{"compound": "dissociative electron capture by gaseous CrOCl₄ to give CrCl₄ + O⁻", "method": "B2GP-PLYP-D3(BJ)//ωB97X-D3(BJ)", "remark": "not checked against measurements", "thermochemical onset at 0 K [eV]": 0.93}
{"compound": "Sc⁺ + F⁻ ion-pair channel in gas-phase electron–ScF collisions", "method": "ωB97M-V//ωB97X-D3(BJ)", "remark": "not checked against measurements; spin-contaminated", "thermochemical onset at 0 K [eV]": 9.24}
{"compound": "process e⁻ + MnO(OH) → MnO + OH⁻ (dissociative attachment, gas phase)", "method": "ωB97M-V//ωB97X-D3(BJ)", "remark": "not checked against measurements; spin-contaminated", "thermochemical onset at 0 K [eV]": 2.04}
{"compound": "the gas-phase dissociative ionization e⁻ + [LiI]2 → LiI⁺ + LiI + 2 e⁻", "method": "B2GP-PLYP-D3(BJ)//ωB97X-D3(BJ)", "remark": "not checked against measurements", "thermochemical onset at 0 K [eV]": 10.19}
{"compound": "gas-phase dissociative electron attachment e⁻ + tBuF → tBu⁻ + F", "system": "parent molecule: tert-butyl fluoride", "method": "B2GP-PLYP-D3(BJ)//ωB97X-D3(BJ)", "remark": "not checked against measurements", "thermochemical onset at 0 K [eV]": 5.01}
{"compound": "gas-phase dissociative electron attachment e⁻ + nPrCOOH → CH3CH2CHC(O)OH + H⁻", "system": "parent molecule: butyric acid", "method": "r²SCAN-D4//ωB97X-D3(BJ)", "remark": "not checked against measurements", "thermochemical onset at 0 K [eV]": 3.03}
{"compound": "gas-phase reaction e + TaCl₅(AsH₃) → AsH₃⁺ + TaCl₅ + 2e", "method": "B2GP-PLYP-D3(BJ)//ωB97X-D3(BJ)", "remark": "not checked against measurements", "thermochemical onset at 0 K [eV]": 10.31}
{"compound": "gas-phase DI channel e⁻ + WCl(OH) → 2e⁻ + W(OH)⁺ + Cl", "method": "r²SCAN-D4//ωB97X-D3(BJ)", "remark": "not checked against measurements; a ground state's spin is unsure", "thermochemical onset at 0 K [eV]": 11.89}
{"compound": "the gas-phase ion-pair formation e⁻ + TaCl4(NSi2H6) → TaCl3(NSi2H6)⁺ + Cl⁻ + e⁻", "method": "B2GP-PLYP-D3(BJ)//ωB97X-D3(BJ)", "remark": "not checked against measurements", "thermochemical onset at 0 K [eV]": 6.75}
{"compound": "the gas-phase dissociative ionization e⁻ + CoCl2(PH3) → CoCl2⁺ + PH3 + 2 e⁻", "method": "r²SCAN-D4//ωB97X-D3(BJ)", "remark": "not checked against measurements", "thermochemical onset at 0 K [eV]": 10.75}
{"compound": "gas-phase dissociative ionization e⁻ + Ir(MeCp)(C4H6) → Ir(C4H6) + MeCp⁺ + 2 e⁻", "system": "ligand: butadiene", "method": "PBE0-D3(BJ)//ωB97X-D3(BJ)", "remark": "not checked against measurements; a ground state's spin is unsure", "thermochemical onset at 0 K [eV]": 13.33}
{"compound": "Cl-loss channel forming HfCl₃⁻ in DEA to gaseous HfCl₄", "method": "PBE0-D3(BJ)//ωB97X-D3(BJ)", "remark": "not checked against measurements", "thermochemical onset at 0 K [eV]": 3.98}
{"compound": "the gas-phase dissociative ionization e⁻ + AlMe2(CH2tBu) → AlMe2 + CH2tBu⁺ (rearranged) + 2 e⁻", "method": "B2GP-PLYP-D3(BJ)//ωB97X-D3(BJ)", "remark": "not checked against measurements", "thermochemical onset at 0 K [eV]": 9.77}
{"compound": "gas-phase dissociative ionization e⁻ + AlCl(OtBu) → AlCl + OtBu⁺ (rearranged) + 2 e⁻", "method": "r²SCAN-D4//ωB97X-D3(BJ)", "remark": "not checked against measurements", "thermochemical onset at 0 K [eV]": 8.98}
{"compound": "the gas-phase dissociative electron attachment e⁻ + GaMe2(tBu) → GaMe(tBu) + CH3⁻", "method": "B2GP-PLYP-D3(BJ)//ωB97X-D3(BJ)", "remark": "not checked against measurements", "thermochemical onset at 0 K [eV]": 3.17}
{"compound": "gas-phase DI channel e⁻ + BHI → 2e⁻ + BI⁺ + H", "method": "PBE0-D3(BJ)//ωB97X-D3(BJ)", "remark": "not checked against measurements", "thermochemical onset at 0 K [eV]": 12.12}
{"compound": "appearance of I⁺ from gaseous GeHI₂ under electron impact (co-products: GeHI + 2 e⁻)", "method": "PBE0-D3(BJ)//ωB97X-D3(BJ)", "remark": "not checked against measurements", "thermochemical onset at 0 K [eV]": 11.95}
{"compound": "I-loss channel forming SiH₂I⁻ in DEA to gaseous SiH₂I₂", "method": "B2GP-PLYP-D3(BJ)//ωB97X-D3(BJ)", "remark": "not checked against measurements", "thermochemical onset at 0 K [eV]": 0.98}
{"compound": "gas-phase dissociative electron attachment e⁻ + SnH3(NHMe) → SnH3 + NHMe⁻", "method": "ωB97M-V//ωB97X-D3(BJ)", "remark": "not checked against measurements", "thermochemical onset at 0 K [eV]": 2.40}
{"compound": "gas-phase ion-pair formation e⁻ + TaCl4(NEtMe) → TaCl4⁻ + NEtMe⁺ (rearranged) + e⁻", "method": "B2GP-PLYP-D3(BJ)//ωB97X-D3(BJ)", "remark": "not checked against measurements; a ground state's spin is unsure", "thermochemical onset at 0 K [eV]": 6.93}
{"compound": "gas-phase dissociative ionization e⁻ + GeMeI3 → GeMeI2 + I⁺ + 2 e⁻", "method": "r²SCAN-D4//ωB97X-D3(BJ)", "remark": "not checked against measurements", "thermochemical onset at 0 K [eV]": 12.90}
{"compound": "gas-phase dissociative ionization e⁻ + isoprene → CH2CHC(CH2)2 + H⁺ + 2 e⁻", "system": "parent molecule: 2-methyl-1,3-butadiene", "method": "CCSD(T)//ωB97X-D3(BJ)", "thermochemical onset at 0 K [eV]": 17.47}
{"compound": "gas-phase ion-pair formation e⁻ + IrH(chd) → IrH⁻ + chd⁺ + e⁻", "system": "chd: 1,3-cyclohexadiene", "method": "PBE0-D3(BJ)//ωB97X-D3(BJ)", "remark": "not checked against measurements", "thermochemical onset at 0 K [eV]": 9.71}
{"compound": "F-loss channel forming TiF₃(CO)⁻ in DEA to gaseous TiF₄(CO)", "method": "PBE0-D3(BJ)//ωB97X-D3(BJ)", "remark": "not checked against measurements", "thermochemical onset at 0 K [eV]": 3.28}
{"compound": "the gas-phase dissociative ionization e⁻ + PMe2Ph → PMePh + CH3⁺ + 2 e⁻", "method": "PBE0-D3(BJ)//ωB97X-D3(BJ)", "remark": "not checked against measurements", "thermochemical onset at 0 K [eV]": 12.85}
{"compound": "the gas-phase dissociative ionization e⁻ + BOBr → BO⁺ + Br + 2 e⁻", "method": "B2GP-PLYP-D3(BJ)//ωB97X-D3(BJ)", "remark": "not checked against measurements", "thermochemical onset at 0 K [eV]": 17.39}
{"compound": "gas-phase dissociative electron attachment e⁻ + Si(vinyl)F2 → Si(vinyl)F⁻ + F", "method": "r²SCAN-D4//ωB97X-D3(BJ)", "remark": "not checked against measurements", "thermochemical onset at 0 K [eV]": 4.30}
{"compound": "reaction CF₃CHFCHF₂(g) + e⁻ → CF₃CHF⁻(g) + CHF₂(g)", "system": "parent molecule: 1,1,1,2,3,3-hexafluoropropane", "method": "ωB97M-V//ωB97X-D3(BJ)", "remark": "not checked against measurements", "thermochemical onset at 0 K [eV]": 2.40}
{"compound": "gas-phase dissociative ionization e⁻ + Zr(MeCp)2Me(OMe) → Zr(MeCp)2Me⁺ + OCH3 + 2 e⁻", "method": "PBE0-D3(BJ)//ωB97X-D3(BJ)", "remark": "not checked against measurements", "thermochemical onset at 0 K [eV]": 9.68}
{"compound": "dissociative electron capture by gaseous InF₃ to give InF₂ + F⁻", "method": "PBE0-D3(BJ)//ωB97X-D3(BJ)", "remark": "not checked against measurements", "thermochemical onset at 0 K [eV]": 0.96}
{"compound": "appearance of F⁺ from gaseous SbF₂Br under electron impact (co-products: SbFBr + 2 e⁻)", "method": "CCSD(T)//ωB97X-D3(BJ)", "remark": "not checked against measurements", "thermochemical onset at 0 K [eV]": 22.14}
{"compound": "the gas-phase dissociative ionization e⁻ + Cu(O2CH)2 → Cu(O2CH) + O2CH⁺ (rearranged) + 2 e⁻", "method": "ωB97M-V//ωB97X-D3(BJ)", "remark": "not checked against measurements", "thermochemical onset at 0 K [eV]": 10.98}